Computed values

Q: What does r²SCAN + harmonic transition-state theory give for a vacant O site near the interface between SiO2 and relaxed Si0.5Ge0.5(001) (0.1 Å into the Si0.5Ge0.5 from interface 1, total charge 0, reaction: Si-Si + H2 → Si-H + H-Si) (remark: one path at one site in one model; only H's modes are counted; no tunnelling; not checked against measurements)?
A: The ratio of reverse rate constants for H and D, kr(H)/kr(D), at 125 °C is 3.1 and the ratio of reverse rate constants for H and D, kr(H)/kr(D), at 400 °C is 2.1.

Q: What does r²SCAN + harmonic transition-state theory give for an unsaturated bond on a Ga atom bonded to three N atoms, close to the interface of HfO2 on GaN(0001) (0.7 Å into the GaN from interface 1, the Ga face, (0001), of GaN against HfO2, total charge 0, reaction: Ga• + NH3 → Ga-NH2 + H) (remark: one path at one site in one model; the released atom ends up bonded, not free; the products have a lower arrangement; the end differs between HSE06 and r2SCAN; only H's modes are counted, with one too many at the saddle; no tunnelling; not checked against measurements)?
A: The ratio of reverse rate constants for H and D, kr(H)/kr(D), at 125 °C is 0.9 and the ratio of reverse rate constants for H and D, kr(H)/kr(D), at 400 °C is 1.0.

Q: What does r²SCAN + harmonic transition-state theory give for an O vacancy near the interface in HfO2/SiO2/Si(110) (0.5 Å into the amorphous SiO2 from interface 1, the upper (110) face of Si against SiO2, total charge +1, reaction: among the atoms of Si-H-Si, a step that breaks Si-H and forms Si-Si and O-H) (remark: one path at one site in one model; a more direct path may be much lower; more than one step, with one saddle converged; the products have a lower arrangement; only H's modes are counted; no tunnelling; not checked against measurements)?
A: The ratio of reverse rate constants for H and D, kr(H)/kr(D), at 125 °C is 2.7 and the ratio of reverse rate constants for H and D, kr(H)/kr(D), at 400 °C is 1.9.

Q: What does r²SCAN + harmonic transition-state theory give for a Ge dangling-bond centre with two Ge and one Si neighbours near the interface of SiO2 and relaxed Si0.25Ge0.75(001) (0.5 Å into the Si0.25Ge0.75 from interface 2, total charge +1, reaction: Ge-H → bare Ge + H in a nearby bond) (remark: one path at one site in one model; the products have a lower arrangement; only H's modes are counted; no tunnelling; the same calculation in HSE06 missed its lab check)?
A: The ratio of reverse rate constants for H and D, kr(H)/kr(D), at 125 °C is 2.0 and the ratio of reverse rate constants for H and D, kr(H)/kr(D), at 400 °C is 1.6.

Task: estimate the r²SCAN + harmonic transition-state theory result for a missing nitrogen atom near the interface of Al0.25Ga0.75N coherently grown on GaN(0001) (6.2 Å into the GaN from interface 2, the N face, (000-1), of GaN against Al0.25Ga0.75N, total charge +1, reaction: the N vacancy + H2 → 2 H on its cations) (remark: one path at one site in one model; only H's modes are counted; no tunnelling; not checked against measurements).
Answer: ratio of reverse rate constants for H and D, kr(H)/kr(D), at 125 °C 1.5 and ratio of reverse rate constants for H and D, kr(H)/kr(D), at 400 °C 1.4

Q: What does r²SCAN + harmonic transition-state theory give for a vacant oxygen site near the boundary between amorphous SiO2 and the (-201) face of β-phase Ga2O3 (5.1 Å into the amorphous SiO2 from interface 1, total charge +1, reaction: Si-H-Si → Si-Si + H on a nearby anion) (remark: one path at one site in one model; the products have a lower arrangement; only H's modes are counted; no tunnelling; not checked against measurements)?
A: The ratio of reverse rate constants for H and D, kr(H)/kr(D), at 125 °C is 4.4 and the ratio of reverse rate constants for H and D, kr(H)/kr(D), at 400 °C is 2.5.

Q: What does r²SCAN + harmonic transition-state theory give for V_O near the SiO2/Si0.75Ge0.25(001) interface, Si0.75Ge0.25 strained to Si (5.7 Å into the amorphous SiO2 from interface 1, total charge 0, reaction: Si-Si + HF → Si-F + H-Si) (remark: one path at one site in one model; only H's modes are counted; no tunnelling; not checked against measurements)?
A: The ratio of reverse rate constants for H and D, kr(H)/kr(D), at 125 °C is 2.7 and the ratio of reverse rate constants for H and D, kr(H)/kr(D), at 400 °C is 1.9.